Simulation summary

CaMnIrO4 (calcium manganese iridium oxide) (P2/m, #10) by GGA-PBEsol (remark: doubtful: the cell and its end members may not have kept one structure) -> energy of mixing from Ca2IrO4 and Mn2IrO4 in the Cmmm structure -40.55 meV/atom